| formula | theory | remark | E_th (thermochemical, 0 K) [eV] |
|---|---|---|---|
| the gas-phase dissociative ionization e⁻ + HfF(NMe2) → Hf(NMe2) + F⁺ + 2 e⁻ | PBE0-D3(BJ)//ωB97X-D3(BJ) | not checked against measurements | 24.12 |
| the gas-phase dissociative ionization e⁻ + SiI(NMe2)3 → Si(NMe2)3 + I⁺ + 2 e⁻ | B2GP-PLYP-D3(BJ)//ωB97X-D3(BJ) | not checked against measurements | 13.87 |